Calculated properties

PET-OMAD-S (machine-learned potential) predicts that Pd₂AlPb₃ (space group Fmm2) (remark: without LO-TO splitting) has a top zone-centre optical mode of 162 cm-1.

DFT (PBEsol) gives Mg5ZnS4Te2 (space group P3m1) (remark: without LO-TO splitting) a top zone-centre optical mode of 385 cm-1.

SevenNet-0 (machine-learned potential) predicts that NaAu₃TiTe₄ (space group P4̄3m) (remark: without LO-TO splitting) has a top zone-centre optical mode of 188 cm-1.

MACE-MPA-0 (machine-learned potential) predicts that CsAuS₂ (space group Cmcm) (remark: without LO-TO splitting) has a top zone-centre optical mode of 298 cm-1.

DFT (PBEsol) gives LaSF (space group P4/nmm) (+0.5% biaxial strain in the (001) plane) (remark: without LO-TO splitting) a top zone-centre optical mode of 334 cm-1.

rVV10 gives C₁₈H₈N₄O₂ (space group C2/m) (external pressure of 2 GPa) (remark: without LO-TO splitting) a top zone-centre optical mode of 3129 cm-1.

MACE-MPA-0 (machine-learned potential) gives ordered Ta₀.₅Nb₀.₅Au₄ (space group P4/m) (remark: without LO-TO splitting) a top zone-centre optical mode of 150 cm-1.

PET-OMAD-S (machine-learned potential) predicts that In₂Ga₄AsPSb₄ (space group Cm) (remark: without LO-TO splitting) has a top zone-centre optical mode of 301 cm-1.

HSE06+D3 gives Xe (space group P63/mmc) (at 1.5 GPa) (remark: without LO-TO splitting) a top zone-centre optical mode of 63 cm-1.

DFT (PBEsol) predicts that ordered Hf₀.₅Zr₀.₅O₂ (space group P4̄m2) (+1.2% (001) biaxial strain) (remark: without LO-TO splitting) has a top zone-centre optical mode of 644 cm-1.

PET-OMat-S (machine-learned potential) gives WTa₅Al₂ (space group P4̄m2) (remark: without LO-TO splitting) a top zone-centre optical mode of 304 cm-1.

PET-OMat-S (machine-learned potential) gives Tl₂CdTe₂ (space group P2₁/m) (remark: without LO-TO splitting) a top zone-centre optical mode of 145 cm-1.

MACE-MPA-0 (machine-learned potential) predicts that VCu₆In (space group P4/mmm) (remark: not the ground state; without LO-TO splitting) has a top zone-centre optical mode of 211 cm-1.

SevenNet-0 (machine-learned potential) gives Pd₆AuCu₂Sn₃ (space group Pmmm) (-2.25% biaxial strain in (010), no Poisson relaxation) (remark: without LO-TO splitting) a top zone-centre optical mode of 189 cm-1.

SevenNet-l3i5 (machine-learned potential) gives BaAl₂V₂O₈ (space group P3̄) (remark: without LO-TO splitting) a top zone-centre optical mode of 860 cm-1.

DFT (PBEsol) gives AuAlS₂ (space group R3m) (remark: without LO-TO splitting) a top zone-centre optical mode of 458 cm-1.